Simulation summary

Task: estimate the r2SCAN ΔSCF result for a Zn atom (with a share of the trapped electrons; neighbours O at 1.98, 2.02 and 2.06 Å; nearest metal In at 2.71 Å; 1.79 Å from the defect) at an O vacancy with one H 3.9 Å away (charge -1; as H on metal; the missing O was bonded to 1 In and 3 Zn; the metals nearest to the vacant site are In at 1.7 Å, Zn at 1.8 Å, In at 2.4 Å, In at 2.5 Å and Zn at 3.2 Å) in amorphous In-Zn oxide (In:Zn = 1:2) (remark: not checked against measurements; a learned potential made the glass; it may ionize in a larger cell; metals trap two of the electrons, and in HSE06 such forms are almost never as stable as charge +1; includes a lasting rearrangement of the glass; without the cell's charged background, about 0.2 eV higher per unit of positive charge).
Answer: core-electron binding energy shift ΔCEBE of Zn 2p from the Zn mean in the defect-free film 0.16 eV

Task: estimate the HSE06 ΔSCF on r2SCAN geometries result for a Zn atom (neighbours O at 1.97, 1.98 and 2.06 Å; H at 1.62 Å; nearest metal Ga at 3.02 Å; 1.62 Å from the defect) at interstitial H (charge -1; as H on metal; nearest metals Zn at 1.6 Å, Zn at 1.7 Å, Ga at 3.2 Å, Ga at 3.2 Å and Ga at 3.5 Å) in amorphous Ga-Zn oxide (Ga:Zn = 1:1) (remark: not checked against measurements; a learned potential made the glass; usually not the lowest form at this charge; includes a lasting rearrangement of the glass; without the cell's charged background, about 0.2 eV higher per unit of positive charge).
Answer: core-electron binding energy shift ΔCEBE of Zn 2p from the Zn mean in the defect-free film 0.07 eV

Task: estimate the LAK ΔSCF on r2SCAN geometries result for a Zn atom (with a share of the trapped electrons; neighbours O at 1.96, 2.06 and 2.15 Å; nearest metal Ga at 2.43 Å; 6.21 Å from the defect) at interstitial H (charge -1; as a hydroxyl; nearest metals Ga at 2.3 Å, Zn at 2.4 Å, Zn at 2.6 Å, Zn at 2.7 Å and Zn at 3.0 Å) in amorphous gallium zinc oxide with an atomic Ga:Zn ratio of 1:2 (remark: not checked against measurements; a learned potential made the glass; metals trap two of the electrons, and in HSE06 such forms are almost never as stable as charge +1; includes a lasting rearrangement of the glass; without the cell's charged background, about 0.2 eV higher per unit of positive charge).
Answer: core-electron binding energy shift ΔCEBE of Zn 2p from the Zn mean in the defect-free film -0.39 eV

Q: What does r2SCAN ΔSCF give for a Zn atom (neighbours O at 1.90, 1.96, 1.96 and 2.01 Å; nearest metal Zn at 2.59 Å; 3.76 Å from the defect) at an O vacancy (charge +2; the missing O was bonded to 1 Ga and 2 Zn; nearest metals Ga at 2.4 Å, Zn at 2.7 Å, Zn at 2.7 Å, Zn at 2.7 Å and Zn at 2.8 Å) in amorphous gallium zinc oxide with an atomic Ga:Zn ratio of 1:5 (remark: not checked against measurements; a learned potential made the glass; without the cell's charged background, about 0.2 eV higher per unit of positive charge)?
A: The core-electron binding energy shift ΔCEBE of Zn 2p from the Zn mean in the defect-free film is 0.31 eV.